Calculated properties

PBEsol gives a 6-atom Ag cluster on α-cristobalite SiO2(101) with 2.4 OSiMe3 and 2.4 OH per nm² (lowest form found, unreacted with the surface) (remark: the same calculation in r2SCAN+rVV10 missed its lab check; may include a change of the surface itself; an atom lies within the surface; a lower flat form between the capping groups may have been missed; a cluster changed between flat and heaped in this method; the flat form isn't level) an E_form per atom (vs. bulk metal) of 1.35 eV, an average binding energy per atom of the supported cluster, free-atom reference (positive = bound) of 1.73 eV, an E_4 + E_2 − EN (adsorbed clusters, N the total number of atoms) of 1.76 eV and an E_3 + E_3 − EN (adsorbed clusters, N the total number of atoms) of 2.67 eV.
rev-vdW-DF2 predicts that Fe cluster with 6 atoms on a free-standing MoS2 single layer containing V_S at one in 16 top S sites (most stable structure located, not reacted with the substrate) (remark: the same calculation in r2SCAN+rVV10 missed its lab check) has an E_form per atom (vs. bulk metal) of 1.45 eV and an average binding energy per atom of the supported cluster, free-atom reference (positive = bound) of 3.58 eV.